DFT results

HSE gives RbNaPtC<sub>2</sub> (P-3m1, no. 164) a calculated energy gap of 1.05 eV.